Calculated properties

GeHf3O8 [No. 71] | LDA | volume per atom: 11.4 Å³/atom